Calculated properties

CaNb2CN2 (space group P63/mmc, hexagonal)
functional: r2SCAN
K0: 232 GPa

BeGe3O7 (space group Cmcm, orthorhombic)
functional: r2SCAN
K0: 146 GPa

G-phase Ti6Ni16Si7
functional: r2SCAN
K0: 216 GPa

VWC (space group P21212, orthorhombic)
functional: r2SCAN
K0: 306 GPa

Mg15CoO16 (space group P4/mmm, tetragonal)
functional: r2SCAN+U
K0: 169 GPa

MgB2C2 (space group Pbcn, orthorhombic)
functional: r2SCAN
K0: 165 GPa

ScIr3B4 (space group P63/m, hexagonal)
functional: r2SCAN
K0: 275 GPa

PdZn5 (space group P-62m, hexagonal)
functional: r2SCAN
K0: 118 GPa